Calculations on tetragonal CdCrSi4O10 (space group No. 130) (on the lattice of MgCrSi4O10) with LDA+U yield a largest spin moment on one atom of 3.637 μB. Calculations on tetragonal LiCd2AlSe4 (space group No. 82) with r²SCAN yield a bulk modulus of 46 GPa. Calculations on Sr2Pb2SiGe (space group Imma) with MACE-MPA-0 (machine-learned potential) yield a lowest optical phonon at the zone centre (negative if imaginary) of 35.51 cm⁻¹. Calculations on 6H-zinc sulfide with HSE06@PBE yield a calculated band gap of 3.43 eV. Experiment gives it a band gap of 3.84 eV (6H).